DFT results

Within r2SCAN ΔSCF, a Mo atom (bonded to 1 H at 1.85 Å and 10 Mo at 2.62 to 3.16 Å; bonded to the added H; 2.0 Å into the electrode from the electrode's outer plane) at interstitial H (3.3 Å into the electrode from the electrode's outer plane) in a stack of amorphous Al2O3 between Mo(110) electrodes with 6.2 more O per nm² (remark: atoms' shifts narrowly missed their lab check; one small model of the interface; the stack has a lower, rebuilt form) is found to have a core-level Mo 3d binding-energy shift (relative to the same atom without the defect) of -0.05 eV.
Within HSE06 ΔSCF on r2SCAN geometries, Cl on S's site next to Ti on Mo's site in 2H-MoS2 (P63/mmc) (2H polytype, at the measured lattice, charge -1, atom: Mo with 5 S at 2.38 to 2.40 Å and 1 Cl at 2.47 Å, 2.5 Å from the defect) (remark: such values missed their lab check, which had only other elements) is found to have a core-level Mo 3d binding-energy shift (relative to the perfect crystal) of -0.42 eV.